Ba₄BrN₂ (space group No. 166); r2SCAN+rVV10; mean atomic volume: 31.4 A^3/atom
Cmcm BaPd(010) on Pm-3m Pd3Sn(100); r2SCAN+rVV10; work per unit area to separate the interface into two free surfaces: 1.96 J/m²; minimum interfacial distance: 2.81 angstrom; interfacial contact potential: -2.80 eV
ZnₓCd₁₋ₓSe (x = 0.4375)/Zn₀.₁₂₅Mg₀.₈₇₅Se₀.₇₅Te₀.₂₅ heterojunction, pseudomorphic on InP(001); HSE06 + spin-orbit coupling; conduction band step from Zn₀.₄₃₇₅Cd₀.₅₆₂₅Se to Zn₀.₁₂₅Mg₀.₈₇₅Se₀.₇₅Te₀.₂₅: 0.899 eV; valence band step from Zn₀.₁₂₅Mg₀.₈₇₅Se₀.₇₅Te₀.₂₅ to Zn₀.₄₃₇₅Cd₀.₅₆₂₅Se: 0.131 eV; calculated energy gap of Zn₀.₄₃₇₅Cd₀.₅₆₂₅Se: 1.68 eV; calculated energy gap of Zn₀.₁₂₅Mg₀.₈₇₅Se₀.₇₅Te₀.₂₅: 2.71 eV
P42/mnm SnO2(100) on F-43m GaAs(110); r2SCAN+rVV10; work per unit area to separate the interface into two free surfaces: 1.00 J/m²; minimum interfacial distance: 1.86 angstrom; interface dipole (ID): 0.780 eV
R-3m KYS2(0001) on R-3m RbLuSe2(0001); r2SCAN+rVV10; work per unit area to separate the interface into two free surfaces: 1.25 J/m²; minimum interfacial distance: 3.27 angstrom; interface dipole (ID): 0.129 eV
Sr₂B₂O₅(001) (P2₁/c) on Si(110) (Fd3̄m); r2SCAN+rVV10; work per unit area to separate the interface into two free surfaces: 1.34 J/m²; minimum interfacial distance: 1.82 angstrom; interface dipole (ID): -4.21 eV
Si₁₋ₓSnₓ (x = 0.0625)/Si heterojunction, pseudomorphic on Si(001); HSE06 + spin-orbit coupling; conduction band step from Si₀.₉₃₇₅Sn₀.₀₆₂₅ to Si: 0.0195 eV; valence band step from Si to Si₀.₉₃₇₅Sn₀.₀₆₂₅: 0.257 eV; calculated energy gap of Si₀.₉₃₇₅Sn₀.₀₆₂₅: 0.846 eV; calculated energy gap of Si: 1.12 eV
CaHfO₃/PbSnO₃ heterojunction, pseudomorphic on GdScO₃(001); a dielectric-dependent hybrid + spin-orbit coupling; valence band step from PbSnO₃ to CaHfO₃: -0.804 eV; calculated energy gap of CaHfO₃: 6.71 eV; calculated energy gap of PbSnO₃: 3.22 eV
FeNi(100) (P4/mmm)/MoO₃(100) (Pnma) contact; r2SCAN+rVV10 with HSE06 band edges (remark: this method failed a lab check: a barrier's change between two metals on one substrate); electron barrier height: 0.259 eV; hole barrier height: 2.94 eV
HfSi–BeTe(001) interface; DFT-r2SCAN; interfacial energy γ: 1.35 J/m²
NiAs–InAs(110) interface; r2SCAN with HSE06 band edges (remark: this method failed a lab check: a barrier's change between two contacts on one III–V crystal; this method failed a lab check: a barrier's change between two nitrides or other such compounds on Si or Ge); electron barrier height: -0.421 eV; hole barrier height: 0.670 eV
Im-3m Na(110) on P2/c Lu2WO6(001); r2SCAN+rVV10 with HSE06 band edges (remark: this method failed a lab check: a barrier's change between two metals on one substrate); electron barrier height: 0.403 eV; hole barrier height: 4.34 eV
Fm-3m Au(100) on P3m1 CuScS2(11-20); r2SCAN+rVV10; minimum interfacial distance: 2.52 angstrom; interface dipole (ID): 0.687 eV
Mo(111)/1L-MoTe₂; r2SCAN+rVV10 with HSE06 band edges (remark: this method failed a lab check: a barrier's change between two contacts, against spectra); electron barrier height: 0.605 eV; hole barrier height: 0.771 eV
Fe(110) on ZrSiO4(100) (zircon structure); r2SCAN+rVV10 (remark: this method failed a lab check: a work of adhesion's change between two substrates); reversible work per unit area to separate the interface into two free surfaces: 1.28 J/m²; W_ad (capped at 2γ_metal): 1.28 J/m²; wetting angle θ: 123 °
F-43m AlSb(110) on F-43m ZnSe(100); r2SCAN+rVV10 with HSE06 band edges; valence band step from ZnSe to AlSb: 1.06 eV; conduction band step from ZnSe to AlSb: 0.277 eV